* Ba2ZnAl (#160): PBEsol (remark: without LO-TO splitting) highest-frequency Γ mode without LO–TO splitting 236 cm^-1
* MgCdS2 (Pmc21), neutral Cd interstitial, 32-atom cell, from the pure elements: LAK (remark: doubtful: it includes the strain energy of another functional's geometry) E_form 3.3 eV
* TaRhNi4 (#216), neutral point defect Ta_Ni, 24-atom simulation cell, with respect to the elemental phases: LDA (remark: doubtful: it includes the strain energy of another functional's geometry) E_form -0.3 eV
* Ag3AuSe2 (#155), (10-10) slab, t_film = 6.3 Å: MS-B86bl electron affinity χ 4.2 eV
* Ti4Ru5Ga (#123), (110) slab, t_film = 6.5 Å: HSE06 work function φ 4.6 eV
* Au2Ag6Sb, (010)-oriented film, thickness: approx. 13 Å, indexing: ordered cell, substitution: Cd for outermost Ag: HSE06 electronic DOS in a window of about ±0.2 eV centered on the Fermi energy 0.295 states/eV per atom
* SrSiO3 (P-1), Na substituting for Sr (site 3 of 3), 1 in 6: LDA net spin magnetic moment per cell 0.999 μB, largest atomic spin magnetic moment 0.152 μB
* PtCu3 (#194), (0001) slab, t_film = 8.4 Å: r²SCAN+SOC work function φ 5.1 eV
* Cd8S7Se (#25), neutral point defect V_Cd (site 5 of 6), calculated in a cell of 32 atoms: optB88-vdW calculated maximum bandgap in the neighbourhood of the Fermi energy 0.933 eV, calculated E_gap (HOMO-LUMO) 0.000 eV
* Ca3Au8Si3 (#2), neutral point defect V_Si (5-fold site), 28-atom simulation cell, with respect to the elemental phases: vdW-DF-C09 (remark: doubtful: it includes the strain energy of another functional's geometry) E_form 1.1 eV
* SrGa2O4 (#122): LDA calculated maximum bandgap in the neighbourhood of the Fermi energy 2.767 eV, calculated E_gap (HOMO-LUMO) 2.767 eV; vs measured: SrGa2O4 (phase not stated): optical gap 4.7 eV (optical absorption)
* YCuSTe (#14), (010) slab, t_film = 3.7 Å: SevenNet-0+D3(BJ) (machine-learned potential) specific surface energy 0.8 J/m²
* osbornite (TiN), point defect Cr_Ti, 1 out of 16: r²SCAN+rVV10 electronic DOS in a window of about ±0.4 eV centered on the Fermi energy 0.394 states/eV per atom, near-E_F spin polarization 2.34 %, largest atomic spin magnetic moment 2.333 μB
* NaHg2GaO4 (#121): r²SCAN0 calculated band-gap energy 2.1 eV
* L12 AuCu3 (Pm-3m), Hf substituting for Au, 1 in 8: PBEsol electronic DOS in a window of about ±0.4 eV centered on the Fermi energy 0.339 states/eV per atom
* RuIr4Co3 (P4/mmm): r²SCAN+rVV10 electronic DOS in a window of about ±0.2 eV centered on the Fermi energy 1.058 states/eV per atom, near-E_F spin polarization -19.41 %, largest atomic spin magnetic moment 2.063 μB
* Ta2MoN3 (P-6m2): PBEsol lowest Γ-point phonon frequency excluding acoustic modes (imaginary reported as negative) 121.3 cm^-1
* CuIn (P63/mmc), neutral B interstitial, 24-atom cell, Cu-rich: HSE06 (remark: doubtful: it includes the strain energy of another functional's geometry) E_form 1.9 eV
* Ca2Ag (#62): LDA (remark: doubtful: it includes the strain energy of another functional's geometry) enthalpy of formation -0.2 eV/atom
* rhombohedral Ni3Se2 (R32), (10-10) surface, 6.9 Å film: HSEsol (remark: doubtful: it includes the strain energy of another functional's geometry) specific surface energy 1.0 J/m²
* AsSeCl (#186), freestanding sheet, 1-layer-thick film: PET-OMat-S (machine-learned potential) (remark: doubtful: it includes the strain energy of another functional's geometry) enthalpy of formation -0.5 eV/atom
* TaNbO5 (#6), neutral point defect V_Ta, calculated in a cell of 28 atoms: HSE03 (remark: doubtful) calculated maximum bandgap in the neighbourhood of the Fermi energy 0.953 eV
* Mn2Cr3AlS8 (#166): r²SCAN calculated maximum bandgap in the neighbourhood of the Fermi energy 0.977 eV, calculated E_gap (HOMO-LUMO) 0.977 eV
* AgIBr2 (C2/m), (100) surface, 14.7 Å film: SevenNet-0+D3(BJ) (machine-learned potential) specific surface energy 0.2 J/m²